Simulation summary

compound; symmetry; system; method; result; lab value
MgCd₅P₂Cl₆; P3̄m1; -; r2SCAN+rVV10; ΔE_f -1.1 eV per atom; -
HoCu₄Al₈; I4/mmm; -; r2SCAN+rVV10; {001} Wulff area fraction 1.4 %; -
CaTi₄Rh₅; P4/mmm; -; r2SCAN meta-GGA; "ρ_calc 7.81 g/cm3; formation energy ΔE_cp relative to the most competing phases 9 meV/atom; E_coh per atom 5.56 eV per atom; DOS at E_F 0.73 per eV per atom"; -
MnFe8; I4/mmm; (100) surface; r2SCAN meta-GGA; WF 3.8 eV; -
Ca₂Pd₂Cd; Immm; V_Ca⁰ center; r2SCAN meta-GGA; net magnetic moment of the vacancy supercell relative to the pristine supercell 0.00 Bohr magnetons; -
TaBe; Cmcm; (010) facet; r2SCAN meta-GGA; WF 3.6 eV; -
inverse spinel magnesium gallium oxide; Imma; -; r2SCAN meta-GGA; "ρ_calc 5.35 g/cm3; formation energy ΔE_cp relative to the most competing phases 6 meV/atom; E_coh per atom 5.07 eV per atom"; MgGa2O4 (spinel, Fd-3m): density = 5.317 g/cm³ (single crystal, X-ray density)
Li₄EuIn; F4̄3m; -; r2SCAN meta-GGA; "degree of elongation of the equilibrium particle shape 1; equilibrium crystal shape (ECS) flatness 1; Wulff-shape surface energy Σγ_hkl A_hkl/ΣA_hkl 0.476 J/m^2; formation energy E_f of 5 nm NPs -0.125 eV per atom"; -
Zr₂Ni₂As₃; C2/m; -; r2SCAN meta-GGA; "shear modulus of elasticity 59 GPa; Young's modulus of elasticity 155 GPa"; -
BiTiO₃Cl; Pnma; -; HSE06 hybrid DFT; "calculated minimum direct band gap 4.33 eV; ρ_calc 5.83 g/cm3; formation energy ΔE_cp relative to the most competing phases 154 meV/atom"; -
MgNi₇Ge₁₂O₃₂; Cm; -; r2SCAN+U; "shear modulus of elasticity 79 GPa; Young's modulus of elasticity 205 GPa"; -
Zr₂AlSi₂; Immm; -; r2SCAN meta-GGA; "shear modulus of elasticity 86 GPa; Young's modulus of elasticity 214 GPa"; -